The (101) surface of HfNiGe (Pnma) (no spin) was studied in r²SCAN, where its γ_surf equals 2.04 J m-2. In₂Cd₆TlLi₃Te₄Se₈ (P4̄) was studied in G0W0 with spin-orbit coupling, where its theoretical energy band gap equals 1.59 eV. Within r²SCAN, the (103) surface of CoMnTi (Imma) is found to have a γ_surf of 2.35 J m-2. Within r²SCAN, Mo₃VC₃ (Pm3̄m) is found to have a density of 8.16 g cm⁻³, a ΔE vs. competing phases of 168 meV atom⁻¹, an atomization energy per atom of 6.46 eV/atom and a N(E_F) of 0.54 per eV per atom.